First-principles data

- substitutional nitrogen impurity (N_O) in amorphous InGaZnO₄, mean value over the sites: HISS (remark: a learned potential made the glass; not checked against measurements, and a related check on crystals missed; a single hole may be bound too weakly) effective correlation energy U_eff 0.43 eV
- interstitial H near the interface of SiO₂ with the polar 4H-SiC faces, (0001) and (000-1), 4.1 Å into the amorphous SiO2 from interface 2, the C face, (000-1), of 4H-SiC against SiO2, bonded to 1 O at charge +1, bonded to 1 Si at charge -1: HSE06 (remark: one site in one model; this method missed its lab check) effective correlation energy U_eff at charge state 0 -0.93 eV